Simulation summary

HSE06 on r2SCAN geometries gives an In atom (bonded to 5 O at 1.99 to 2.30 Å) in amorphous In-Ga-Zn-O (In:Ga:Zn = 1:2:1) (quenched sample no. 8, free of defects) (remark: such values missed their lab check, which had only other elements; a learned potential made the glass; the sign means little, as η is near 1) a ¹¹⁵In NMR quadrupolar coupling parameter C_Q of -324 MHz. r2SCAN+rVV10 gives the band of the wag of NH2 bonded to Hf (one mode per cell) at the reacting site after the step O-HfI3* + NH3 → O-HfI2(NH2)* + HI (earlier: HfI4 binds at O-H and loses I as HI) on α-cristobalite SiO2(101) with a single-silanol density of 4.9 nm⁻² (in-plane cell area of 1.6 nm²) (remark: such values missed their lab check in r2SCAN+rVV10; the product may have lower forms; less sure, as it couples to atoms that were held) a harmonic frequency of 514 cm^-1 and a harmonic wavenumber ν̃ of the deuterated analogue (D instead of H) of 399 cm^-1. r²SCAN gives a Ga atom (bonded to 5 O; 3.84 Å from the defect) at an O vacancy holding one H (charge +1; as H on metal; the missing O was bonded to 1 In and 3 Ga; nearest metals Ga at 1.9 Å, Ga at 1.9 Å, Ga at 2.2 Å, In at 2.3 Å and Ga at 3.4 Å) in amorphous In-Ga oxide (In:Ga = 1:2) (remark: such values missed their lab check; a learned potential made the glass; the sign means little, as η is near 1) a gallium-71 quadrupolar coupling C_Q of 16.7 MHz and an asymmetry parameter η of the electric field gradient tensor of 0.91. r²SCAN gives the H-Si pair (H_{i}–Si_{N}) in β-Si3N4 (3-coordinate N site, mean N–Si bond length 1.74 Å, spin-only moments 0 μB (charge 0) and 1 μB (charge -1)) (remark: one charge is never the lowest (negative U); one vibration describes it poorly; such values missed their lab check) a HR factor, q = 0, starting at the q = -1 geometry of 38, a ħω_eff, charge state q = 0, along the 0/-1 configuration coordinate of 43 meV, a ħω_eff, charge state q = -1, along the 0/-1 configuration coordinate of 41 meV and an emission FWHM at 0 K for hole capture in charge state -1 of 0.58 eV. finite-field PBEsol gives those unreacted Si-H bonds that were held in place (7 per cell) around the step SiHCl3(g) → SiCl3* + H* (at two bonded surface atoms (bare Si and bare Si)) on Si(110) slab with H atoms on the remaining surface sites (in-plane cell area of 1.3 nm²) (remark: not checked against measurements; each bond is taken as a local mode) a sum of the infrared intensities of their stretching vibrations before the step, for light polarized along the surface normal of 49 km/mol. r2SCAN molecular dynamics gives one impact of a neutral 50 eV Ar atom on hydroxylated monoclinic HfO2(-111) with 2.3 terminal OH and 2.3 bridging OH per nm² (incident along the normal, aimed at a point 0.1 Å from the highest Hf atom, on a line that passes 1.78 Å from O 0.7 Å below the top and 0.10 Å from Hf 1.7 Å below the top, slab at 0 K, depths below the host's highest atom, negative above it) (remark: the pseudopotentials make the closest collision's repulsion too high; one trajectory, not a mean) a projectile depth in the 26.7 fs snapshot of 0.27 Å, a projectile depth in the 34.1 fs snapshot of -0.42 Å, a projectile depth in the 40.5 fs snapshot of -1.06 Å and a projectile depth in the 46.9 fs snapshot of -1.70 Å. GGA-PBEsol predicts that the band of the antisymmetric deformation of CH3 bonded to N (mixed with the umbrella of CH3 bonded to N; 16 modes per cell) at the reacting site after the step Hf(NMe2)4 → Hf(NMe2)3* + NMe2* on adsorbate-free Ge(100) with tilted dimers in a p(2×2) arrangement (in-plane cell area of 1.3 nm²) (remark: another conformer than in r2SCAN+rVV10; the product may have lower forms) has an intensity-weighted centroid of the harmonic frequencies of 1394 cm^-1. HISS gives O on N's site with added H near the interface of Al2O3 on GaN(0001) (4.1 Å into the GaN from interface 1, the Ga face, (0001), of GaN against Al2O3) (remark: one site in one model; the passivant doesn't stay bonded at the defect; its depth differs with its charge; not checked against measurements) a ΔE_rxn for passivation at EF = (EC + EV)/2 of GaN (molecular H2 reservoir, negative = exothermic) of 0.38 eV.